Simulation summary

We ran PBEsol on HSE06 geometries on Sn_Si-Cr_i in Si (charge +1, spin 5/2, about C2v symmetry, nucleus: Cr with 9 Si at 2.48 to 2.78 Å and 1 Sn at 2.84 Å, part of the defect and with the most spin) (remark: transition-metal guests' couplings missed their lab check; the orbital term is left out, and may be large) and found that its ⁵³Cr isotropic HFCC a_iso is 13.4 MHz and its anisotropic hyperfine constant b of ⁵³Cr (A∥ = a + 2b) is 0.12 MHz.